Calculated properties

CrCsSb2S7 [C2, no. 5], up-up-down magnetic order; r2SCAN; net magnetic moment: 0.09 μB per atom
D019 InTi3 [P63/mmc, no. 194], -1% [1-100] uniaxial strain; SevenNet-l3i5 (machine-learned potential); volume: 18.1 Å³ per atom